TM gives MoNa3O4 [I-42m] (remark: doubtful: it includes the strain energy of another functional's geometry) a formation energy per atom of -1.8 eV atom⁻¹.
GGA-PBEsol gives Cu2InY2 [P4/mbm] a formation energy per atom of -0.4 eV atom⁻¹.
HSE06 gives In3AlP2Sb2 [P-4m2] a formation energy per atom of -0.3 eV atom⁻¹.
GGA-PBEsol predicts that La2S7Zr2 [Fd-3m] has a formation energy per atom of -1.8 eV atom⁻¹.
HSE06 predicts that As3B5InP3 [Cm] (remark: doubtful: it includes the strain energy of another functional's geometry) has a formation energy per atom of -0.1 eV atom⁻¹.
SCAN gives Hf3Ga5 [Pmmm] (remark: doubtful: it includes the strain energy of another functional's geometry) a formation energy per atom of -0.5 eV atom⁻¹.
r²SCAN predicts that CoGa3Ti4 [P4/mmm] has a formation energy per atom of -0.4 eV atom⁻¹.
GGA-PBEsol predicts that Ag3Sc3Te8V [R-3m] has a formation energy per atom of -0.6 eV atom⁻¹.
SevenNet-l3i5 (machine-learned potential) gives La2Pt3Sn4Zn [P-4m2] a formation energy per atom of -0.8 eV atom⁻¹.
HSE06 predicts that ordered InAs0.4Sb0.6 [R-3m] (remark: doubtful: it includes the strain energy of another functional's geometry) has a formation energy per atom of 0.0 eV atom⁻¹.
LAK gives Sn3Ta2Te10 [P-3m1] (remark: doubtful: it includes the strain energy of another functional's geometry) a formation energy per atom of -0.1 eV atom⁻¹.
r2SCAN+rVV10 predicts that Hf2Se5TeZr [P3m1] has a formation energy per atom of -1.5 eV atom⁻¹.
SCAN+rVV10 predicts that Cu2ZnZr5 [I4/mmm] (remark: doubtful: it includes the strain energy of another functional's geometry) has a formation energy per atom of -0.1 eV atom⁻¹.
RPA@r2SCAN gives B2GeO6Zn [R-3] a formation energy per atom of -2.2 eV atom⁻¹.
r2SCAN+rVV10 predicts that GaRuV [P63/mmc] has a formation energy per atom of -0.3 eV atom⁻¹.
SCAN+rVV10 predicts that S2Sc2Se [R-3m] has a formation energy per atom of -2.1 eV atom⁻¹.
PET-MAD-S 1.6 (machine-learned potential) predicts that MgAl2GeN4 [I-42m] has a formation energy per atom of -1.2 eV atom⁻¹.
r²SCAN gives CdPd5Zn2 [P42/mmc] a formation energy per atom of -0.4 eV atom⁻¹.
PET-OMat-S (machine-learned potential) gives AuSiY [P63/mmc] a formation energy per atom of -0.8 eV atom⁻¹.
LAK gives Pt2Co2GeSi3 [Pm] (remark: doubtful: it includes the strain energy of another functional's geometry) a formation energy per atom of -0.4 eV atom⁻¹.
PET-MAD-S 1.6 (machine-learned potential) gives Cl4H2Si2 [P21/c] (remark: doubtful: it includes the strain energy of another functional's geometry) a formation energy per atom of -0.9 eV atom⁻¹.
SCAN gives PPt2 [P4/mmm] (remark: doubtful: it includes the strain energy of another functional's geometry) a formation energy per atom of -0.3 eV atom⁻¹.
GGA-PBEsol predicts that AlBi2GaN5Sc [Cm] has a formation energy per atom of -0.3 eV atom⁻¹.
r²SCAN predicts that Ga3Mg2Pd2 [C2/m] has a formation energy per atom of -0.5 eV atom⁻¹.